Compound & Symmetry & Case & Functional & Remark & Result \\
\hline
quartz-type GeO₂ & - & substitutional W on the Ge site, chemical potentials referenced to the elemental phases & r²SCAN with HSE06 band edges & not checked against measurements & midgap formation energy -1.16 eV; stable charge state q at midgap E_F 2 e \\
ZnInGaO4 & R3m & Be on Ga's site, ordered model, charge -1, no free-carrier scattering, 1e20 defects/cm³, averaged over directions & HSE06 (partly with r²SCAN force constants) + T-matrix and Boltzmann transport & the same calculation in r2SCAN missed its lab check on dopants that give free carriers; the defect's scattering is probably a little low; the real, disordered material conducts heat much less well & phonon thermal conductivity at room temperature with defect-induced force-constant changes but no mass difference 21.7 W/(m K) \\
HF-induced Ge–H bond breaking in the SiGe model cluster GeH(SiH₃)₂–H in water & - & 3 additional explicit water molecules, 1 M etchant, direct pathway without adduct formation & r²SCAN-D4/SMD//B3LYP-D4 & this method missed its lab check; ωB97M-V's barriers for Ge and SiGe are far above those from measured etch rates & Δ‡G at 25 °C (greatest increase from the reactants or any preceding local minimum) 130.9 kJ/mol; decadic logarithm of the Eyring–Polanyi rate per bond in s⁻¹ at 25 °C with etchant at 1 mol dm⁻³ -10.1 \\
reaction NiCp2* → Ni(cyclo[CCHCHCHCH])(Cp)* + H* on Ni/Si-terminated NiSi(111) & - & - & harmonic transition-state theory on optB88-vdW//rev-vdW-DF2 & the same calculation in rev-vdW-DF2 missed its lab check on barriers & log10 of the rate constant of the forward reaction in s⁻¹ at 200 °C 3.8; log10 of the rate constant of the forward reaction in s⁻¹ at 300 °C 5.4; log10 of the rate constant of the forward reaction in s⁻¹ at 400 °C 6.6; log10 of the reverse rate constant in s⁻¹ at 300 °C, per site at unit coverages -12.1; log10 of the reactive sticking coefficient at 300 °C 0.0 \\
the gas-phase dissociative ionization e⁻ + AcOEt → CH3C(O)OCH2⁺ + CH3 + 2 e⁻ & - & parent molecule: ethyl acetate & B2GP-PLYP-D3(BJ)//ωB97X-D3(BJ) & this method's mean absolute error is over its lab check's limit & thermochemical threshold at 0 K 10.81 eV \\
bare RuAl(110) & - & surface Al atom (bonded to 6 Ru and 4 Al, and to 2 C and Ru of the adsorbate; 0.1 Å below the adsorbate-free surface's top heavy atom) beside reacted tricarbonyl(2,3-dimethylbutadiene)ruthenium (split into C8H10O2Ru (on Al and Ru) and CO (on Ru)), coverage 1.00 per nm² & PBEsol ΔSCF on r²SCAN+rVV10 geometries & its lab check passed, but had no case like this; its calibration, in a metal, may not carry over; other products may be lower & Al 2p3/2 core-level binding energy (CLBE, Fermi-level reference, aligned to one measured peak) 72.28 eV \\
a-WO₃ surface (4.1 OH nm⁻²) representing the native oxide of tungsten & - & reaction O-[C4H13NSi]* + MoO2Cl2 → O-MoOCl2(O[C4H13NSi])* at a full inhibitor layer of bis(dimethylamino)dimethylsilane (bound by SiMe2(NMe2)2 + 2 H* → SiC4H13N* + C2H7N; 2.0 per nm²), less one molecule per cell,, 1.46 nm² of surface per supercell & r²SCAN+rVV10 & one patch of a glass that a learned potential made & smaller reactive Si-O separation at the transition state 1.71 Å; d_long(Si-O) of the reacting pairs at the TS 2.20 Å; reacting Mo-O distance at the transition state 3.41 Å \\
intermediate species in the vapor-phase ligand exchange of TiI₄ with AlCl₃ producing TiClI₃ and AlCl₂I & - & singlet, with both the reactant and the product bonds & ωB97X-D3(BJ) & - & Al–I distance (bond formed in the reaction) 2.57 Å; MBO of the Al–I bond that forms in the reaction 0.72 \\
amorphous indium gallium zinc oxide with an atomic ratio of In:Ga:Zn = 5:1:6 & - & Zn atom (bonded to 4 O; 3.29 Å from the defect) at an O vacancy holding two H (charge 0; as two H on metals; the missing O was bonded to 1 In and 3 Zn; nearest metals Zn at 1.9 Å, Zn at 1.9 Å, In at 2.1 Å, Zn at 2.2 Å and In at 3.6 Å) & DFT (r2SCAN) & not checked against measurements; a learned potential made the glass; with the core hole its sign may differ & initial-state contribution to the Zn 1s binding energy shift from the average over Zn atoms in the defect-free film 0.06 eV; ΔE_B(Zn 1s, initial state) with respect to the same site in the defect-free cell 0.06 eV \\
the gas-phase dissociative electron attachment e⁻ + Pt(CO) → Pt⁻ + CO & - & - & B2GP-PLYP-D3(BJ)//ωB97X-D3(BJ) & not checked against measurements; includes a large, rough spin-orbit shift & thermochemical threshold at 0 K 1.07 eV \\
isolated Mg⁰–Lu⁰ atom pair & - & lowest-lying state found, central collision (b = 0), energy in the centre-of-mass frame & scalar-relativistic Hartree-Fock & not checked against measurements & internuclear separation at closest approach for E = 1 eV 2.506 Å; internuclear separation at closest approach for E = 3 eV 2.119 Å; internuclear separation at closest approach for E = 10 eV 1.690 Å; internuclear separation at closest approach for E = 30 eV 1.346 Å; internuclear separation at closest approach for E = 100 eV 1.019 Å; internuclear separation at closest approach for E = 300 eV 0.754 Å \\
otherwise bare GaN(101̄0) & - & reaction C2H5* + H* → C2H6(g) (recombinative desorption) at two bonded surface atoms (Ga-C2H5 and N-H), slab model with a 1.32 nm² lateral cell & r²SCAN+rVV10 & - & zero-point energy correction to the activation energy -0.15 eV; ΔZPE of reaction (to separated products) -0.06 eV \\
gas-phase dissociative ionization e⁻ + ZnF(acac) → ZnF⁺ + acac + 2 e⁻ & - & acac: acetylacetonato & r²SCAN-D4//ωB97X-D3(BJ) & not checked against measurements & thermochemical threshold at 0 K 13.66 eV \\
amorphous indium gallium zinc oxide with an atomic ratio of In:Ga:Zn = 3:1:1 & - & metal with a share of the trapped electrons at an O vacancy (charge 0) & LAK ΔSCF on r²SCAN geometries & not checked against measurements; a learned potential made the glass; some sites may ionize in a larger cell; some sites include a lasting rearrangement of the glass & ΔE_B(In 3d) relative to the In average in the defect-free film (mean of 20 sites where the atom is In) -0.29 eV; min. ΔBE(In 3d) (20 In sites, vs. mean In BE of the defect-free film) -0.82 eV; XPS binding-energy shift of In 3d from the indium average in the defect-free film (highest value among 20 sites where the probed atom is In) 0.07 eV; In 3d ΔBE spread (1σ over the 20 selected sites that are In) 0.25 eV; mean In 3d core-level binding-energy shift over the 15 sites bonded to 4 O (relative to the In mean in the defect-free film) -0.28 eV; mean In 3d core-level binding-energy shift over the 3 sites bonded to 5 O (relative to the In mean in the defect-free film) -0.51 eV \\
gas-phase dissociation SiCl2(OtBu) → SiCl2 + OtBu & - & - & B2GP-PLYP-D3(BJ)//ωB97X-D3(BJ) & not checked against measurements & bond dissociation energy (BDE) at 0 K 3.23 eV \\
interstitial nitrogen in an a-HfO₂ stack contacted on both sides by TaN(001) electrodes, with an O excess of 4.8 nm⁻² & - & 1.6 Å from the outermost atomic plane of the electrode at interface 1, 8.0×10¹³ cm⁻² & DFT (PBEsol) & one site in one model; another form of the defect shifts it differently; only its sign was checked against measurements & shift in electron barrier height (positive if the EWF increases) 0.08 eV \\
missing O atom with S added, near the boundary of amorphous Al₂O₃ on amorphous InGa₃Zn₂O₈ & - & 0.7 angstroms inside the Al₂O₃ (amorphous) from interface 1 & HISS & one site in one model; a metastable level in HSE06; includes a wider rearrangement of the stack; the same calculation in HSE06 missed its lab check & ε(+1/0) − E_VBM, a-InGa₃Zn₂O₈ 1.62 eV \\
wurtzite-phase Zn₀.₆₇Mg₀.₃₃O in which selenium occupies 8.33% of the anion positions & - & cell and ions relaxed to zero stress, one Zn₃₂Mg₁₆O₄₄Se₄ SQS cell, single ferroelectric domain & r²SCAN+rVV10 & - & piezoelectric tensor component e33 at fixed internal coordinates -0.46 C/m²; e33, ionic part 1.84 C/m²; C33 at fixed internal atomic coordinates 277 GPa \\
a-Si₃N₄ with 4.3 F/nm² and 4.3 NH/nm² & - & reaction N-H* + SiMe3(NMe2) → N-SiMe3* + HNMe2 (SiMe3(NMe2) = (dimethylamino)trimethylsilane), 1.16 nm² of surface per supercell & HSE06-D3(BJ)//r²SCAN+rVV10 & r2SCAN+rVV10 missed its lab check on barriers; its edge-sharing tetrahedra may be unusually reactive; one patch of a glass that a learned potential made; the slab has a lower form & transition-state energy relative to the adsorbed state 1.16 eV; saddle-point energy relative to the isolated reactants 0.31 eV \\
adsorbed Sn cluster of size n = 4 on Mo(110) & - & lowest-energy flat-lying configuration & r²SCAN+rVV10 & - & shortest Sn-Sn internuclear distance in the cluster 2.99 Å; closest contact with a surface Mo atom 2.74 Å; Q_Bader of the cluster -0.38 e; net Hirshfeld spin moment of the cluster 0.0 Bohr magnetons; adhesion energy of the cluster to the support, without cluster relaxation energy (positive = attractive) 12.93 eV \\
TiO₂ (brookite, 16 f.u.) with Dy-for-Ti substitution (×2) and O vacancy (×1) & - & minimum-energy configuration among those examined, at zero applied stress & r²SCAN+rVV10 & this method missed its lab check; the rutile cell is partly reconstructed; the rutile cell can't hold a distortion that may lower it; the brookite cell is partly reconstructed; these methods wrongly put other TiO2 phases below rutile; the brookite cell's phonons weren't tested & energy relative to rutile -25.7 meV per formula unit \\
12-formula-unit anatase TiO₂ cell containing 1 Sr_Ti and 1 oxygen vacancy (V_O) & - & lowest-energy arrangement identified, zero stress, space group P1, ideal anatase setting with a ≤ b, monodomain, clamped (constant-strain) response at 0 K & DFT (LDA) & the same calculation in r2SCAN+rVV10 missed its lab check; the anatase cell is partly reconstructed & mean static relative permittivity 33.1; static relative permittivity along the a axis 35.5; static dielectric constant along b 38.3; static relative permittivity along the c axis 25.5 \\
boron at the Σ3 (111)[11̄0] symmetric tilt grain boundary in fcc iridium & - & one solute per 0.77 nm² of boundary area & DFT (r2SCAN) & this method missed its lab check & minimum segregation energy over all sites, relative to an interstitial site in bulk Ir (negative if bound) 0.02 eV \\
adsorbate-free CoSi₂(111) cut to expose an intact Si-Co-Si sandwich layer & - & Si atom (bonded to O and 3 C) of intact adsorbed SiMe3(OMe), adsorbate coverage of 0.91 per nm² & r²SCAN ΔSCF on r²SCAN+rVV10 geometries & not checked against measurements & initial-state part of the Si 2p3/2 shift (relative to Si bonded to O and 3 C in gaseous SiMe3(OMe), after adding the adsorbate-free surface's work function) 2.25 eV \\